Computed values

O3-NaRhO2 (space group R-3m) by DFT (r2SCAN) → D_calc 6.10 g/cm³, cohesive energy E_c 4.40 eV/atom
SrW5Si3 (space group Pmma) by DFT (r2SCAN) → volume 17.8 Å3/atom
NaLi3Ga4Te8 (space group P-4) by hybrid DFT (HSE06) → net magnetization 0.00 μB/atom
FeGa2Al (space group Cmmm) by DFT (r2SCAN) → theoretical E_g 0.60 eV
CuPtSc2O6 (space group C2/m) by DFT (r2SCAN) → largest local moment 0.61 Bohr magnetons, μ_0M_s 0.00 T, energy change from FM to the most stable non-FM ordering -2.6 meV per magnetic atom
ZnFeAuSe3 (space group P222) by r2SCAN+rVV10 → largest local moment 3.64 Bohr magnetons, μ_0M_s 0.00 T, abs(P(E_F)) 0.00 %, energy change from FM to the most stable non-FM ordering -216 meV per magnetic atom
Ag3CuPO4 (space group P21/c) by the learned potential PET-MAD, at its own relaxed structure and not DFT's → V_0 (MLIP-relaxed structure) 13.45 Å3/atom, MLFF-predicted E_form after MLFF relaxation -1.090 eV/atom, ML-potential decomposition energy (negative if stable, all structures relaxed with the same potential) 37 meV per atom
Bi2Ni2S5 (space group C2/m) by r2SCAN+rVV10 → volume 19.8 Å3/atom
ScVAsSe2 (space group R3m) by r2SCAN+rVV10 → D_calc 5.19 g/cm³, energy relative to competing phases 233 meV per atom, cohesive energy E_c 4.63 eV/atom, DOS at the Fermi level 0.31 per eV per atom
Fe7CoAlSn (space group R3m) by DFT (r2SCAN) → volume 12.6 Å3/atom
InAl(BO3)2 (space group R-3) by DFT (r2SCAN) → net magnetization 0.00 μB/atom
Bi2CrSbS6 (space group P21/m) by r2SCAN+rVV10 → D_calc 5.57 g/cm³, energy relative to competing phases 33 meV per atom, cohesive energy E_c 3.56 eV/atom
zincblende ZnO by hybrid DFT (HSE06) → theoretical E_g 2.41 eV [experiment: band gap = 3.27 eV (zinc blende)]
Cd4SnAs4 (space group P-43m) by r2SCAN+rVV10 → shear modulus 16 GPa, Young's modulus of elasticity 44 GPa
InGeSbO6 (space group P312) by DFT (r2SCAN) → shear modulus 89 GPa, Young's modulus of elasticity 230 GPa
β-B2O3 (space group Cmc21), (010) slab by r2SCAN+rVV10 → ionization potential (IP) 8.28 eV
Cu2MnSnO4 (space group C2/m), start: HSE06 by spin-polarised G0W0@HSE06 → HSE06+G0W0 offset of the lowest empty d level above the conduction band minimum 2.68 eV
Fe2W2O9 (space group Cmc21) by r2SCAN+U → largest local moment 3.68 Bohr magnetons, μ_0M_s 0.00 T, energy change from FM to the most stable non-FM ordering -173.4 meV per magnetic atom
Li2VN2 (space group P42/nmc), (001) slab by DFT (r2SCAN) → work function Φ 2.63 eV
TeSeO (space group P-1) by r2SCAN+rVV10 → volume 22.7 Å3/atom
t-ZrO2 by DFT (r2SCAN) → net magnetization 0.00 μB/atom
NiRh4Bi5 (space group Cmcm) by r2SCAN+rVV10 → volume 20.9 Å3/atom
Cu3SnO5 (space group Pna21) by r2SCAN+U → heat of formation -1.12 eV/atom
MgIrZn2 (space group Fm-3m) by DFT (r2SCAN) → incompressibility 140 GPa
Ba4Sb2Se (space group I-42d), (100) slab by r2SCAN+rVV10 (remark: may be polar) → E_surf 0.75 J/m²
Fe3InO6 (space group P-3m1) by r2SCAN+rVV10 → net magnetization 0.00 μB/atom
NiAl2O4 (space group P4122) by DFT (r2SCAN) → volume 9.2 Å3/atom
CaTi2Te5 (space group Cm) by DFT (r2SCAN) → volume 29.6 Å3/atom
Gd4O5 (space group P2) by DFT (r2SCAN) → D_calc 7.45 g/cm³, energy relative to competing phases 52 meV per atom, cohesive energy E_c 6.76 eV/atom
AlVBO4 (space group Pnma) by r2SCAN+U → largest local moment 2.25 Bohr magnetons, μ_0M_s 0.00 T, energy change from FM to the most stable non-FM ordering -20 meV per magnetic atom
Ba2AlSi2O7Cl (space group P4bm) by hybrid DFT (HSE06) → theoretical E_g 6.52 eV
Si2S5 (space group P2/c) by r2SCAN+rVV10 → heat of formation -0.56 eV/atom